First-principles data

Al2 Ga1 P2 Sb1 (No. 156), neutral antisite antimony on the gallium sublattice (Sb_Ga), 24 atoms per supercell, pure elements as reference | optB88-vdW (remark: doubtful: it includes the strain energy of another functional's geometry) | formation enthalpy: 2.65 eV
Ca1 O6 Sr1 Ti2 (No. 121), neutral antisite strontium on the calcium sublattice (Sr_Ca), 40 atoms per supercell, pure elements as reference | PBEsol | formation enthalpy: -0.09 eV
As2 Ga1 In3 P2 (No. 6), neutral antisite indium on the gallium sublattice (In_Ga), 32 atoms per supercell, pure elements as reference | MACE-MPA-0 (machine-learned potential) | formation enthalpy: 0.07 eV
Ni3Al4 (P-1), neutral Ni-on-Al antisite (site 2 of 2), 35-atom cell, Al-rich | r2SCAN (remark: doubtful: it includes the strain energy of another functional's geometry) | formation enthalpy: 2.59 eV
Mg1 N1 Se3, neutral magnesium vacancy (V_Mg) in a sheet, 30 atoms per supercell, pure elements as reference | PET-OMAD-S (machine-learned potential) | formation enthalpy: 2.73 eV
C4 Hf3 Nb1 (No. 166), neutral hafnium vacancy (V_Hf) (site 2 of 2), 32 atoms per supercell, pure elements as reference | r2SCAN | formation enthalpy: 9.21 eV
ordered In0.25Al0.75N (No. 156), neutral antisite aluminum on the indium sublattice (Al_In), 32 atoms per supercell, pure elements as reference | SCAN (remark: doubtful: it includes the strain energy of another functional's geometry) | formation enthalpy: -3.59 eV
Ge1 Si1 W1 (No. 107), neutral interstitial hydrogen (H_i), 27 atoms per supercell, pure elements as reference | PBE (remark: doubtful: it includes the strain energy of another functional's geometry) | formation enthalpy: 1.37 eV
L12 Pd3Sn (Pm-3m), neutral Sn interstitial, 32-atom cell, Pd-rich | PET-OMAD-S (machine-learned potential) | formation enthalpy: 6.58 eV
S4 Ta1 W1 (No. 187), neutral tungsten vacancy (V_W), 24 atoms per supercell, pure elements as reference | r2SCAN (remark: doubtful: it includes the strain energy of another functional's geometry) | formation enthalpy: 6.37 eV
orthorhombic LiGaS2, neutral sulfur vacancy (V_S) (site 2 of 2), 32 atoms per supercell, pure elements as reference | SevenNet-0 (machine-learned potential) | formation enthalpy: 2.60 eV
Al2 C1 Hf4 N1 (No. 164), neutral hafnium vacancy (V_Hf) (next to 3 C), 32 atoms per supercell, pure elements as reference | SevenNet-l3i5 (machine-learned potential) | formation enthalpy: 4.59 eV
Au1 Fe6 Pt1 (No. 123), neutral iron vacancy (V_Fe) (next to 8 Fe and 4 Pt), 32 atoms per supercell, pure elements as reference | PET-OMat-S (machine-learned potential) | formation enthalpy: 1.45 eV
In2SeS (R3m), neutral In interstitial, 28-atom cell, from the pure elements | PET-OMat-S+D3(BJ) (machine-learned potential) | formation enthalpy: 1.57 eV
Al9 Nb1 Ti2 (No. 12), neutral antisite niobium on the titanium sublattice (Nb_Ti), 36 atoms per supercell, pure elements as reference | r2SCAN | formation enthalpy: -0.16 eV
Cs2 Hf1 I6 (No. 225), neutral cesium vacancy (V_Cs), 36 atoms per supercell, pure elements as reference | PET-OMat-S (machine-learned potential) | formation enthalpy: 3.26 eV
cubic K3Sb, neutral potassium vacancy (V_K) (next to 4 K and 4 Sb), 32-atom supercell, K-rich conditions | PET-OMat-S (machine-learned potential) | formation enthalpy: -0.04 eV
BAl3P2As2 (P3m1), neutral P vacancy (next to 4 Al), 32-atom cell, from the pure elements | LDA | formation enthalpy: 3.91 eV
Al1 P1 (No. 44), neutral interstitial copper (Cu_i), Al-rich chemical potentials, 32 atoms per supercell, biaxial ε∥ = +0.8% in (110) | PBE | formation enthalpy: 1.84 eV
S2 Se2 Ta1 W1 (No. 156), neutral tantalum vacancy (V_Ta), 24 atoms per supercell, pure elements as reference | rev-vdW-DF2 (remark: doubtful: it includes the strain energy of another functional's geometry) | formation enthalpy: 4.15 eV
AgAuF4 (I4/mcm), neutral Ag-on-Au antisite, 24-atom cell, from the pure elements | vdW-DF-cx (remark: doubtful: it includes the strain energy of another functional's geometry) | formation enthalpy: -0.44 eV
ordered Sn0.125Si0.375Ge0.5 (No. 215), neutral tin vacancy (V_Sn), 32 atoms per supercell, pure elements as reference | PBEsol | formation enthalpy: 2.52 eV
K2Ga3 (I4/mmm), neutral Ga vacancy (5-fold site), 30-atom cell, K-rich | LDA | formation enthalpy: 0.91 eV
Al1 S1 Se1 Tl1 (No. 160), neutral antisite selenium on the sulfur sublattice (Se_S), 28 atoms per supercell, pure elements as reference | PBEsol | formation enthalpy: 0.25 eV
C2 Nb1 Si1 (No. 156), neutral niobium vacancy (V_Nb) (site 1 of 2), 32 atoms per supercell, pure elements as reference | PBEsol | formation enthalpy: 4.09 eV
Nb1 S2 Se2 W1 (No. 187), neutral sulfur self-interstitial (S_i), 24 atoms per supercell, pure elements as reference | optB88-vdW (remark: doubtful: it includes the strain energy of another functional's geometry) | formation enthalpy: 1.87 eV
C5 Ge1 Si6 (No. 25), neutral carbon vacancy (V_C) (site 3 of 3), 48 atoms per supercell, pure elements as reference | PBEsol | formation enthalpy: 3.42 eV
NaCl-type SnTe, neutral interstitial copper (Cu_i), 32-atom supercell, Sn-rich conditions | r2SCAN | formation enthalpy: 1.43 eV
ordered HfS1.5Se0.5, neutral hafnium vacancy (V_Hf) (next to 5 S and 1 Se) in a sheet, 36 atoms per supercell, pure elements as reference | r2SCAN+D3(BJ) (remark: doubtful: it includes the strain energy of another functional's geometry) | formation enthalpy: 7.47 eV
WC-type TaN, neutral tantalum vacancy (V_Ta), 36-atom supercell, N-rich conditions | PET-OMAD-S (machine-learned potential) | formation enthalpy: -0.31 eV
TaNbTe8 (P422), neutral Nb vacancy, 40-atom cell, from the pure elements | PET-OMAD-S (machine-learned potential) | formation enthalpy: 2.12 eV
Li1 Mg2 Pt1 (No. 225), neutral platinum vacancy (V_Pt), 32 atoms per supercell, pure elements as reference | PET-OMAD-S (machine-learned potential) | formation enthalpy: 2.85 eV